GGA-PBEsol predicts that TiNbRu in I4mm has a lowest zone-centre optic mode frequency (negative when imaginary) of 174.0 cm-1. GGA-PBEsol predicts that Sr3TiAl2O9 in P-3m1 (+1% biaxial strain in the (0001) plane, other dimensions held) has a lowest zone-centre optic mode frequency (negative when imaginary) of 121.4 cm-1. SevenNet-0+D3(BJ) (machine-learned potential) gives Ga₂PbBr₆ in R3 (-1.5% isotropic strain within the (0001) plane) a lowest zone-centre optic mode frequency (negative when imaginary) of 22.54 cm-1. GGA-PBEsol gives TiCuPt in P6₃/mmc a lowest zone-centre optic mode frequency (negative when imaginary) of -115.0 cm-1. HSE06+D3 gives SbGaSSe2 in R3m a lowest zone-centre optic mode frequency (negative when imaginary) of 26.75 cm-1. WC gives AuLaO2 in R-3m (on the lattice of AgLaO2) a lowest zone-centre optic mode frequency (negative when imaginary) of 84.19 cm-1. rVV10 predicts that TeAsCl in P6₃mc has a lowest zone-centre optic mode frequency (negative when imaginary) of 27.06 cm-1. Stillinger-Weber (force field) gives HgZn3S3Se in R3m a lowest zone-centre optic mode frequency (negative when imaginary) of 97.57 cm-1. GGA-PBEsol gives NbRu₂RhAl₂ in P4mm a lowest zone-centre optic mode frequency (negative when imaginary) of 111.5 cm-1. r²SCAN gives SrNiAgZn in R3m a lowest zone-centre optic mode frequency (negative when imaginary) of 74.72 cm-1. r²SCAN predicts that ordered MgScMo₀.₅W₀.₅O₄ in C2/m (-0.75% axial strain in the [010] direction) (remark: not the ground state) has a lowest zone-centre optic mode frequency (negative when imaginary) of -267.4 cm-1. MACE-MPA-0 (machine-learned potential) gives BaLuO6I in P312 (+2% biaxial strain in the (0001) plane) a lowest zone-centre optic mode frequency (negative when imaginary) of 78.86 cm-1.